Formula  Case  Functional  Remark  Result
amorphous Al2O3 with 7.2 OH per nm²  F atom (bonded to B; accepting an H bond from O; one of 3 alike) of intact adsorbed BF3, coverage 0.90 per nm²  r2SCAN on r2SCAN+rVV10 geometries  one small patch, and a learned potential made the glass; the surface is metastable, as it has a lower form; a bond of the surface opens  ground-state Bader charge of F -0.85 e; Bader charge of F with the core hole (hole charge included) -0.01 e; extra electrons in the adsorbate's Bader volumes with the core hole relative to the ground state (overestimate of charge transfer) 0.10; max–min spread in initial-state F 1s chemical shifts among like atoms 0.46 eV
bare Si(100), with buckled dimers (p(2×2))  F atom (bonded to C; one of 2 alike) of intact adsorbed CF2, coverage 0.85 per nm²  r2SCAN on r2SCAN+rVV10 geometries  -  ground-state Bader charge of F -0.67 e; Bader charge of F with the core hole (hole charge included) 0.03 e; extra electrons in the adsorbate's Bader volumes with the core hole relative to the ground state (overestimate of charge transfer) 0.48
Si0.5Ge0.5(100)-(2×1) slab whose dimer atoms each carry one H  F atom (in C5H3F6O2; bonded to C; one of 6 alike) of reacted hexafluoroacetylacetone (enol) (turned into C5H3F6O2 (with H from the slab, on Si)), surface coverage 0.82 nm⁻²  r2SCAN on r2SCAN+rVV10 geometries  one random arrangement of the alloy; other products may be lower  ground-state Bader charge of F -0.67 e; Bader charge of F with the core hole (hole charge included) 0.07 e; extra electrons in the adsorbate's Bader volumes with the core hole relative to the ground state (overestimate of charge transfer) 0.07; max–min spread in initial-state F 1s chemical shifts among like atoms 0.43 eV
amorphous HfO2 with a surface OH density of 6.7 nm⁻²  F atom (bonded to Si, and to Hf of the surface) of intact adsorbed SiF4, surface coverage 0.84 nm⁻²  r2SCAN on r2SCAN+rVV10 geometries  one small patch, and a learned potential made the glass  ground-state Bader charge of F -0.82 e; Bader charge of F with the core hole (hole charge included) -0.04 e; extra electrons in the adsorbate's Bader volumes with the core hole relative to the ground state (overestimate of charge transfer) 0.18
fluorinated MgO(111), with 13.1 bridging F per nm²  surface F atom (bonded to 3 Mg, and to Al of the adsorbate; 0.2 Å above the adsorbate-free surface's top heavy atom) beside intact adsorbed AlCl3, surface coverage 1.09 nm⁻²  r2SCAN on r2SCAN+rVV10 geometries  -  ground-state Bader charge of F -0.91 e; Bader charge of F with the core hole (hole charge included) -0.10 e
amorphous SiO2 surface at a coverage of 4.1 Si-CH3 groups per nm²  F atom (bonded to C of the surface) of reacted F2 (split into F (on Si) and CH3F (with CH3 from the slab, with no bond to the surface)), surface coverage 0.69 nm⁻²  r2SCAN on r2SCAN+rVV10 geometries  one small patch, and a learned potential made the glass; other products may be lower  ground-state Bader charge of F -0.68 e; Bader charge of F with the core hole (hole charge included) 0.07 e; extra electrons in the adsorbate's Bader volumes with the core hole relative to the ground state (overestimate of charge transfer) 0.25
Ir(111) slab with a p(2×2) array of O adatoms in threefold fcc positions (¼ monolayer)  F atom (bonded to N; one of 3 alike) of intact adsorbed NF3, surface coverage 0.98 nm⁻²  r2SCAN on r2SCAN+rVV10 geometries  at best metastable, as a reacted form is lower  ground-state Bader charge of F -0.27 e; Bader charge of F with the core hole (hole charge included) 0.14 e; extra electrons in the adsorbate's Bader volumes with the core hole relative to the ground state (overestimate of charge transfer) 0.76
GaN  silicon replacing gallium neighboring a fluorine interstitial, charge 0, atom: F with 1 Si at 1.79 Å, 2 Ga at 2.02 Å and 5 N at 2.21 to 2.34 Å, part of the defect  DFT (r2SCAN)  -  ground-state Bader charge of F -0.89 e